r²SCAN+rVV10 gives the reaction Si-C + HCl → Si-Cl + H-C of one molecule with one Si-C bond in silicon oxycarbide (amorphous, 9 at% C, 0 at% H, model formula Si42C10O64) (FS, typical bond of 1.89 Å, Si bonded to 3 O and 1 C, leaving C to 4 Si at 107°, 114° and 117° to it) (remark: the glass is a bond-switching model) a d(Si–C) between the attacked and leaving atoms of 3.10 angstrom, a Si···Cl separation of the attacked centre and the guest molecule's Cl of 2.12 angstrom, a separation between the incoming molecule's Cl and the transferred H of 2.43 angstrom and a d(C_leaving–H_transferred) of 1.08 angstrom.

r²SCAN+rVV10 predicts that the reaction Si-C + HBr → Si-Br + H-C of one molecule with one Si-C bond in Si40O40N18C10H14 model of amorphous SiOCN with 11 at.% hydrogen (product state for one representative 1.84 Å Si–C bond, attacked Si initially coordinated by 1 O and 3 C, leaving C by 2 H and 2 Si at 105°, 109° and 114° to that bond) (remark: the glass is a bond-switching model) has a d(Si–C) between the attacked and leaving atoms of 3.35 angstrom, a Si···Br separation of the attacked centre and the guest molecule's Br of 2.23 angstrom, a separation between the incoming molecule's Br and the transferred H of 4.01 angstrom and a d(C_leaving–H_transferred) of 1.09 angstrom.